Simulation summary

VAg2BaSe3S (P1, #1) was studied in r2SCAN+rVV10, where its magnetisation equals 0.061 T and its spin polarisation at Fermi level equals 68 %. PaGa2BaBr8 (P2/m, #10) was studied in r2SCAN+rVV10, where its magnetisation equals 0.026 T. Within r2SCAN+rVV10, Rb8O2Cl3 (C2/m, #12) is found to have a magnetisation of 0.021 T and a spin polarisation at Fermi level of 57 %. CuCo5Zr6 (Immm, #71) was studied in DFT-r2SCAN, where its magnetisation equals 0.25 T and its spin polarisation at Fermi level equals 49 %.